Computed values

Crystal	Case	Theory	Remark	Isotropic ¹⁷⁷Hf hyperfine coupling a [MHz]	Axial ¹⁷⁷Hf hyperfine coupling b (A∥ = a + 2b) [MHz]
monoclinic hafnium oxide	phosphorus substitutional on hafnium, charge 0, spin 1/2, about C1 symmetry, nucleus: Hf with 7 O at 2.03 to 2.23 Å, 3.44 Å from the atom with the most spin	HSE	this charge is never the stable one; the isotropic part lacks core polarization	13.9	1.64